Calculations on a Zn atom (neighbours O at 1.85, 1.90 and 1.95 Å; nearest metal Ga at 2.85 Å; 2.48 Å from the defect) at an O vacancy (charge +2; the missing O was bonded to 2 Ga and 1 Zn; nearest metals Ga at 1.9 Å, Ga at 2.1 Å, Zn at 2.5 Å, Ga at 3.4 Å and Ga at 3.5 Å) in amorphous gallium-zinc oxide (2:1 Ga:Zn) with HSE06 ΔSCF on r²SCAN geometries (remark: not checked against measurements; a learned potential made the glass; without the cell's charged background, about 0.2 eV higher per unit of positive charge) yield a Zn 2p core-level binding energy shift relative to the Zn average in the defect-free film of 0.83 eV.

With HSE06 ΔSCF on r²SCAN geometries, we obtain for the nearest metal to an H on metal at an O vacancy holding two H (charge 0) in amorphous gallium-zinc oxide (1:2 Ga:Zn) (remark: not checked against measurements; a learned potential made the glass; some sites include a lasting rearrangement of the glass) a Zn 2p core-level shift (CLS) from the mean Zn 2p BE of the defect-free film, maximum across the 7 sites that are Zn of 0.59 eV and a 1σ spread of the Zn 2p core-level binding-energy shift over 7 sites where that atom is Zn of 0.40 eV.

Calculations on a Zn atom (with a share of the trapped electrons; neighbours O at 2.00, 2.00 and 2.09 Å; nearest metal Zn at 2.43 Å; 2.25 Å from the defect) at interstitial H (charge -1; as a hydroxyl; nearest metals Zn at 2.2 Å, Zn at 2.4 Å, Zn at 2.4 Å, Zn at 2.4 Å and Zn at 2.8 Å) in amorphous Ga-Zn oxide (Ga:Zn = 1:5) with r²SCAN ΔSCF (remark: not checked against measurements; a learned potential made the glass; it may ionize in a larger cell; metals trap two of the electrons, and in HSE06 such forms are almost never as stable as charge +1; includes a lasting rearrangement of the glass; without the cell's charged background, about 0.2 eV higher per unit of positive charge) yield a Zn 2p core-level binding energy shift relative to the Zn average in the defect-free film of -0.57 eV.

Calculations on a Se-site vacancy in zinc-blende ZnSe (charge 0, atom: Zn with 3 Se at 2.52 to 2.60 Å and 2 Zn at 2.92 to 2.93 Å, 1.9 Å from the defect) with HSE06 ΔSCF on r²SCAN geometries (remark: such values missed their lab check, which had only other elements) yield a Zn 2p core-level shift relative to the perfect crystal of 0.05 eV.